DFT results

orthorhombic Sc2MnTeO8 in No. 65, neutral scandium monovacancy (V_Sc), calculated in a cell of 24 atoms by AK13 -> net spin moment of the cell 3 μB, largest spin moment on one atom 2.647 μB
tetragonal CrCo3 in No. 139 by SevenNet-0 (machine-learned potential) (remark: without LO-TO splitting) -> highest zone-center phonon 224 cm-1
trigonal Co2AlSi2 in No. 164, (10-10) face, film thickness 13.5 Å by DFT-LDA (remark: doubtful: it includes the strain energy of another functional's geometry) -> surface energy 2.67 J/m2
monoclinic TlHCl2 in No. 11 by HSE -> calculated widest gap near the Fermi level 4.401 eV, calculated gap between filled and empty levels 4.401 eV
cubic ordered MgTe0.75Se0.25 in No. 221 by DFT-LDA -> onset of strong absorption (10 per μm) 2.575 eV, reflectance at 589 nm 32.04 %, refractive index at 589 nm 3.607, extinction coefficient at 589 nm 0.068, refractive index at 193 nm 1.401, extinction coefficient at 193 nm 2.691
Pr2O2Te in I4/mmm, (101) surface, 7.6 Å film by PBEsol+SOC -> magnetic moment 0.78 μB/atom
Ta3Nb4Rh in P4/mmm, (110) surface, 11.5 Å film by HSE -> work function 4.56 eV
wurtzite-stannite MgCu2SiS4 by MACE-MPA-0 (machine-learned potential) -> formation energy -0.71 eV/atom
tetragonal La2ReO5 in No. 87, (101) face, film thickness 9.9 Å by GGA-PBEsol -> surface energy 1.11 J/m2
K2HgGeI6 in R3, Bi substituting for Hg, 1 in 4 by r²SCAN -> calculated widest gap near the Fermi level 1.353 eV, calculated gap between filled and empty levels 0.000 eV
A15 Cr3Ge by DFT-LDA -> density of states within about 0.4 eV of the Fermi level 0.733 states/eV per atom
zinc-blende MgSe in F-43m by mTASK -> calculated widest gap near the Fermi level 5.726 eV, calculated gap between filled and empty levels 5.726 eV [measured: band gap = 4.05 eV (zinc blende, 300 K)]
tetragonal Fe8Pt in No. 139, neutral platinum-on-iron antisite defect (Pt_Fe) (next to 12 Fe and 2 Pt), calculated in a cell of 27 atoms by PBEsol+DMFT -> largest lasting moment of a d shell in the paramagnet 2.280 μB, largest instantaneous moment of a d shell 2.598 μB
tetragonal YNbSn in No. 129, (100) face, film thickness 6.2 Å by r²SCAN -> work function 3.70 eV
trigonal Ti2TaB6 in No. 162, neutral boron monovacancy (V_B), calculated in a cell of 27 atoms by HSE -> density of states within about 0.4 eV of the Fermi level 0.117 states/eV per atom
Ga6AlAs6Sb in R3m, neutral As vacancy (site 5 of 6), 42-atom cell, from the pure elements by HSE (remark: doubtful: it includes the strain energy of another functional's geometry) -> formation energy 3.77 eV
tetragonal PH4Br in No. 129, atomically thin sheet, 3-layer-thick film by r2SCAN+D3(BJ) -> ionization potential 7.41 eV
RhZn in Pm-3m, (110) surface, 14.7 Å film by HSE -> calculated band gap 0.00 eV
cubic U3As4 in No. 220, neutral uranium monovacancy (V_U), calculated in a cell of 28 atoms by mBEEF -> density of states within about 0.4 eV of the Fermi level 1.157 states/eV per atom, spin polarisation near the Fermi level 71.36 %, net spin moment of the cell 18.61 μB, largest spin moment on one atom 1.865 μB
hexagonal PtAuAg2 in No. 187 by GGA-PBEsol -> bulk modulus 169 GPa
triclinic ordered Sn3Te1.5Se0.5S2 in No. 1 by GGA-PBEsol -> formation energy -0.33 eV/atom
hexagonal Zr4AuSnC2 in No. 187, substitutional zinc impurity at the gold site (Zn_Au), 1/4 substitution by GGA-PBEsol (remark: doubtful) -> substitution energy 0.58 eV
orthorhombic Pb5SnS3Se3 in No. 25, substitutional chlorine impurity at the sulfur site (Cl_S) (site 1 of 3), 1/12 substitution by r2SCAN+rVV10 -> calculated widest gap near the Fermi level 0.248 eV, calculated gap between filled and empty levels 0.000 eV
trigonal Ba3MgTaNbO9 in No. 156, neutral barium interstitial (Ba_i), calculated in a cell of 30 atoms by r²SCAN -> largest shift of a host atom 1.606 Å
rhombohedral Sc4RhPt2Zn in No. 166, (10-10) face, film thickness 6.6 Å by HSE (remark: doubtful: it includes the strain energy of another functional's geometry) -> surface energy 1.55 J/m2
chalcopyrite CuAlS2, substitutional antimony impurity at the sulfur site (Sb_S), 1/16 substitution by r²SCAN -> lattice constant a 5.338 Å, lattice constant c 10.59 Å, mean distance from the doped site to its 4 nearest neighbours 2.534 Å, change in volume per atom 2.865 %
triclinic Cd6SeTe5 in No. 1, neutral tellurium monovacancy (V_Te) (site 4 of 5), 24-atom supercell, referenced to the pure elements by mBEEF (remark: doubtful: it includes the strain energy of another functional's geometry) -> formation energy 2.53 eV
MgZn2S2Te in Imm2, (100) surface, 10.0 Å film by PBEsol+U (remark: doubtful: it includes the strain energy of another functional's geometry) -> surface energy 0.36 J/m2
monoclinic ordered Si0.5Ge2.5N4 in No. 6, neutral silicon-on-germanium antisite defect (Si_Ge) (site 5 of 5), 28-atom supercell, referenced to the pure elements by GGA-PBEsol -> formation energy -2.39 eV
tetragonal Ru2CoCuAl2 in No. 123, (110) face, film thickness 4.1 Å by GGA-PBEsol -> mean distance to the nearest neighbour 2.506 Å, distance between the film's outermost nuclei 2.608 Å, shortest distance between two atoms 2.498 Å
Mg6Te5Se in C2/m by HSE -> shear modulus (Hill average) 34.76 GPa, Young's modulus (Hill average) 85.37 GPa, energy of mixing from MgSe and MgTe in the Fm-3m structure 14.26 meV/atom, Poisson's ratio (Hill average) 0.228, longitudinal speed of sound in a polycrystal 4.555 km/s, transverse speed of sound in a polycrystal 2.704 km/s
monoclinic ordered Sn0.8Ge0.2S0.8Se1.2 in No. 8 by GLLB-SC -> electron effective mass 0.42 m_e